Computed values

compound  case  functional  remark  NQCC C_Q for ¹⁷O [MHz]  EFG asymmetry parameter η
non-crystalline InGaZnO₄  O atom (bonded to 1 Ga and 3 Zn; 2.94 Å from the defect) at an O vacancy (charge 0; the missing O was bonded to 3 In and 1 Zn; nearest metals Zn at 1.6 Å, In at 2.0 Å, In at 2.3 Å, In at 2.5 Å and Zn at 3.0 Å)  r²SCAN  such values missed their lab check; a learned potential made the glass  2.20  0.65